Calculated properties

Q: What does GGA-PBEsol give for a neutral missing Co atom (v<sub>Co</sub>) in spinel CoCr<sub>2</sub>O<sub>4</sub> in Fd-3m, No. 227 (28-atom supercell)?
A: The net magnetic moment of the simulation cell (spin only) is 13 Bohr magnetons and the maximum local spin moment is 2.279 Bohr magnetons.

Task: estimate the GGA-PBE result for a neutral missing Si atom (v<sub>Si</sub>) (site 1 of 4) in C<sub>5</sub>Si<sub>4</sub>Sn in P3m1, No. 156 (30-atom supercell) (remark: doubtful: the moment doesn't fit the electron count, so bands are partly filled on this k-mesh).
Answer: net magnetic moment of the simulation cell (spin only) 1.129 Bohr magnetons and maximum local spin moment 0.177 Bohr magnetons

Task: estimate the PBE+D3(BJ) result for a neutral missing In atom (v<sub>In</sub>) (next to 4 P) in In<sub>5</sub>P<sub>4</sub>Sb in I-4, No. 82 (30-atom supercell) (remark: doubtful).
Answer: net magnetic moment of the simulation cell (spin only) 0.002 Bohr magnetons and maximum local spin moment 0.000 Bohr magnetons

Task: estimate the r²SCAN result for a neutral missing Ge atom (v<sub>Ge</sub>) (site 4 of 5) in Ge<sub>5</sub>N<sub>8</sub>Si in Pm, No. 6 (28-atom supercell).
Answer: net magnetic moment of the simulation cell (spin only) 4 Bohr magnetons and maximum local spin moment 0.871 Bohr magnetons

Task: estimate the LDA result for neutral antisite Hf on the Li sublattice (Hf<sub>Li</sub>) in lithium hafnium fluoride Li<sub>2</sub>HfF<sub>6</sub> in P-31m, No. 162 (27-atom supercell).
Answer: net magnetic moment of the simulation cell (spin only) 1 Bohr magnetons and maximum local spin moment 0.391 Bohr magnetons

Task: estimate the GGA-PBEsol result for Ca substituting for Ag in AgTaS3 in Pnma (25% Ca) (remark: doubtful).
Answer: net magnetic moment of the simulation cell (spin only) 0.161 Bohr magnetons and maximum local spin moment 0.082 Bohr magnetons

Q: What does GGA-PBEsol give for a neutral missing Gd atom (v<sub>Gd</sub>) in lanthanum gadolinium hydride LaGdH<sub>6</sub> in R-3m, No. 166 (32-atom supercell)?
A: The net magnetic moment of the simulation cell (spin only) is 20.59 Bohr magnetons and the maximum local spin moment is 6.931 Bohr magnetons.

Q: What does r²SCAN give for neutral antisite Cd on the Sn sublattice (Cd<sub>Sn</sub>) in cadmium tin fluoride CdSnF<sub>6</sub> in R-3, No. 148 (+1.2% biaxial strain in the (0001) plane, 32-atom supercell) (remark: doubtful)?
A: The net magnetic moment of the simulation cell (spin only) is 2 Bohr magnetons.